* Ba6CoNi2Ge3 (barium cobalt nickel germanide) in Cm, no. 8: BEEF-vdW calculated band gap 0.00 eV